DFT-r2SCAN predicts that AlN (F-43m) (in tension along [100], other stresses relaxed) has a Young's modulus E in the linear elastic regime of 198 GPa.